Formula & Space group & Case & Method & Remark & Result \\
\hline
Pd2Al3 & P-3m1 & 0.2 at.% excess Pd & PBEsol + transition-state theory with r²SCAN vibrations & the same calculation in r2SCAN missed its lab check on diffusion in compounds; a lower path may exist & E$_a$ of Al net-transport diffusivity (not tracer) at 300 °C, ⊥ c 1.65 eV; log10 of the mass-transport (not tracer) diffusion coefficient of Al in cm²/s at 100 °C in the basal plane -21.1; log10 of the mass-transport (not tracer) diffusion coefficient of Al in cm²/s at 300 °C in the basal plane -13.3; log10 of the mass-transport (not tracer) diffusion coefficient of Al in cm²/s at 400 °C in the basal plane -11.2 \\
Al3Y & P63/mmc & 0.2 at.% excess Al & r²SCAN + transition-state theory with r²SCAN vibrations & this method missed its lab check on diffusion in compounds; a lower path may exist & local Arrhenius slope −k$_B$ ∂ln D/∂(1/T) at 300 °C for net-transport, non-tracer D of Al along c 2.94 eV; base-10 logarithm of the net-transport diffusion coefficient of aluminum along [001], as distinct from its tracer value, in cm²/s at 100 °C -39.6; base-10 logarithm of the net-transport diffusion coefficient of aluminum along [001], as distinct from its tracer value, in cm²/s at 300 °C -25.8; base-10 logarithm of the net-transport diffusion coefficient of aluminum along [001], as distinct from its tracer value, in cm²/s at 400 °C -21.9; D$_0$ of Al for net transport (not tracer), ∥ c 1 cm²/s; activation volume for net-transport (non-tracer) diffusion of Al along the c axis 0.94 atomic volumes \\